Task: estimate the PET-OMat-S (machine-learned potential) result for Ni-site Fe in tetragonal intermetallic IrCo2NiAl4 (P4/mmm) (1 out of 4).
Answer: substitution energy E_sub 0.46 eV

Q: What does WC give for Mn substituting for Fe in CrFeB4 (P-6m2) (1 in 4) (remark: doubtful: it includes the strain energy of another functional's geometry)?
A: The substitution energy E_sub is -0.23 eV.

Q: What does DFT (LDA) give for Li substituting for Zn in InGaZnO4 (R3m) (1 in 4) (remark: doubtful: it includes the strain energy of another functional's geometry)?
A: The substitution energy E_sub is 1.08 eV.

Q: What does PET-OMat-S (machine-learned potential) give for Mn-site Fe in tetragonal intermetallic PtMn (P4/mmm) (1 out of 16)?
A: The substitution energy E_sub is 0.45 eV.

Task: estimate the MACE-MPA-0 (machine-learned potential) result for P substituting for Ge in diamond-cubic Ge (Fd-3m) (1 in 32).
Answer: substitution energy E_sub 0.06 eV

Q: What does DFT-PBE give for Te-site As in trigonal MoSe3TeW (P3m1) (1 out of 4) (remark: doubtful: it includes the strain energy of another functional's geometry)?
A: The substitution energy E_sub is 0.51 eV.

Task: estimate the WC result for La-site Ba in hexagonal lanthanum vanadium germanide LaVGe3 (P6_3/mmc) (1 out of 6) (remark: doubtful: it includes the strain energy of another functional's geometry).
Answer: substitution energy E_sub 0.77 eV

Q: What does DFT-r2SCAN give for Ga-site Cd (site 3 of 5) in triclinic AlAs4Ga5Sb2 (P1) (1 out of 10) (remark: doubtful)?
A: The substitution energy E_sub is 1.05 eV.